formula & system & method & remark & total Bader charge of the gas-derived atoms at the transition state [e] & sum of the Bader charges of the atoms from the gas phase (products adsorbed) [e] \\
\hline
α-cristobalite SiO2(101) with 4.9 single silanols per nm² & etch step (*O)3Si(CF3) + H2O(g) → (*O)2Si(CF3)(OH) + *OH (H2O breaking the Si-O back bond), 1.63 nm² cell & r²SCAN+rVV10 & charges from the smooth valence density & -0.07 & -0.08 \\
β-Si$_{3}$N$_{4}$(0001) with 6.0 × 10¹⁴ NH$_{2}$/cm² and 6.0 × 10¹⁴ NH/cm² & etch step (*N)2SiF2 + H2S(g) → (*N)SiF2(SH) + *NH (H2S breaking the Si-N back bond; once the site has reacted with 1 HF; the site also has a dative bond to *NH2), simulation cell of 1.50 nm² & r²SCAN+rVV10 & charges from the smooth valence density & -0.14 & -0.26 \\